Simulation summary

| compound | system | theory | remark | result |
|---|---|---|---|---|
| (100)-oriented 180° domain boundary in polar orthorhombic HfO2, space group Pca2_1 | biaxially strained by -3% in the plane normal to the polar axis, with the tetragonal pattern kept and the polar layers offset by half a cell | r2SCAN+rVV10 | not checked against measurements | EDW 652.2 mJ/m²; barrier for the whole wall to move one step, with oxygen staying in its cation tetrahedron 14.8 mJ/m²; field needed for barrier-free propagation of the wall as a whole at T = 0 K (oxygen stays in the same cation tetrahedron) 1.5 MV/cm; difference in polarization between the two sides of the wall, O staying in its cation tetrahedron 126.9 μC cm⁻²; lattice expansion perpendicular to the wall plane 1 pm |
| 180° ferroelectric domain wall lying in the (11-20) plane of wurtzite Al0.917Sc0.083N | armchair domain wall, single random-alloy snapshot (240 sites) | PBEsol on r2SCAN+rVV10 geometries | not checked against measurements | EDW 260 mJ/m²; average domain wall migration barrier per unit area for a one-step advance of a flat wall 255 mJ/m² |
| 180° ferroelectric domain wall lying in the (21-30) plane of wurtzite GaN | an IDB* broken by a kink at every 2.5 cells, which steps forward by shifting these kinks along, with both directions across the polar axis strained by -4% | DFT-r2SCAN | not checked against measurements | EDW 458.4 mJ/m²; domain-wall motion barrier per unit wall area 292.5 mJ/m²; polarization jump across the domain wall 302.3 μC cm⁻² |
| 180° domain wall on the (100) plane in tetragonal PbTi0.583Zr0.417O3 | one random 180-site configuration | r2SCAN on r2SCAN+rVV10 geometries | not checked against measurements | EDW 142 mJ/m² |
| (11-20) 180° domain wall in R3c LiNb0.636Ta0.364O3 | the Y wall, one random arrangement of 220 sites | HSE06 on r2SCAN+rVV10 geometries | not checked against measurements | EDW 136 mJ/m²; average domain wall migration barrier per unit area for a one-step advance of a flat wall 28 mJ/m² |
| 180° ferroelectric domain wall lying in the (31-40) plane of wurtzite SiC | an IDB* broken by a kink at every 3.5 cells, which steps forward by shifting these kinks along, with both directions across the polar axis strained by -2% | DFT-r2SCAN | not checked against measurements | EDW 563.4 mJ/m²; domain-wall motion barrier per unit wall area 312.1 mJ/m²; polarization jump across the domain wall 399.5 μC cm⁻² |
| (100)-oriented 180° domain boundary in polar orthorhombic Hf0.5Zr0.5O2, space group Pca2_1 | with the tetragonal pattern reversed and the polar layers in register, cations ordered in planes that alternate along c, at -3% biaxial strain across the polar axis | HSE06 on r2SCAN+rVV10 geometries | not checked against measurements | EDW 147.4 mJ/m²; activation energy for concerted one-step motion of the full wall with oxygen crossing the cation plane 55.3 mJ/m² |
| the 180° domain wall on (11-20) in wurtzite Zn0.917Be0.083O | the armchair inversion boundary, one random arrangement of 240 sites | LDA on r2SCAN+rVV10 geometries | not checked against measurements | EDW 225 mJ/m²; average domain wall migration barrier per unit area for a one-step advance of a flat wall 153 mJ/m² |
| (010)-oriented 180° domain boundary in polar orthorhombic ZrO2, space group Pca2_1 | with the tetragonal pattern reversed and the polar layers shifted by half a cell, strained across the polar axis by 0% along a and -3% along b | LDA on r2SCAN+rVV10 geometries | not checked against measurements | EDW 189.8 mJ/m²; barrier for the whole wall to move one step, with oxygen staying in its cation tetrahedron 472.4 mJ/m² |
| (11-20) 180° domain wall in R3c LiTaO3 | ferroelectric Y wall, ε11 = ε22 = -2% (3 ∥ polar axis) | LDA on r2SCAN+rVV10 geometries | not checked against measurements | EDW 76.4 mJ/m²; domain-wall motion barrier per unit wall area 44.8 mJ/m² |
| 180° ferroelectric domain wall lying in the (10-10) plane of wurtzite AlN | IDB* zigzag inversion domain boundary, +5% biaxial strain perpendicular to the c axis | LDA on r2SCAN+rVV10 geometries | not checked against measurements | EDW 196.2 mJ/m²; domain-wall motion barrier per unit wall area 265.8 mJ/m² |
| the 180° domain wall on (21-30) in wurtzite CuI | an IDB* with a kink every 2½ cells, whose step moves those kinks, at -3% biaxial strain across the polar axis | DFT-PBEsol | not checked against measurements; a lower form on the path isn't counted | EDW -32.8 mJ/m² |
| 180° ferroelectric domain wall lying in the (11-20) plane of wurtzite Zn0.833Mg0.167O | armchair domain wall, single random-alloy snapshot (240 sites) | LDA on r2SCAN+rVV10 geometries | not checked against measurements | EDW 211 mJ/m²; average domain wall migration barrier per unit area for a one-step advance of a flat wall 137 mJ/m² |
| (010)-oriented 180° domain boundary in polar orthorhombic Hf0.982Si0.018O2, space group Pca2_1 | opposite tetragonal pattern on the two sides, polar layers in registry, local Pbca structure, one random alloy configuration, 168-site supercell | HSE06 on r2SCAN+rVV10 geometries | not checked against measurements | EDW -8 mJ/m² |
| 180° ferroelectric domain wall lying in the (11-20) plane of wurtzite Al0.500Mg0.250Hf0.250N | armchair domain wall, single random-alloy snapshot (240 sites) | LDA on r2SCAN+rVV10 geometries | not checked against measurements | EDW 201 mJ/m²; average domain wall migration barrier per unit area for a one-step advance of a flat wall 102 mJ/m² |
| 180° ferroelectric domain wall lying in the (11-20) plane of wurtzite Al0.917Mg0.042Ti0.042N | armchair domain wall, single random-alloy snapshot (240 sites) | LDA on r2SCAN+rVV10 geometries | not checked against measurements | EDW 286 mJ/m²; average domain wall migration barrier per unit area for a one-step advance of a flat wall 275 mJ/m² |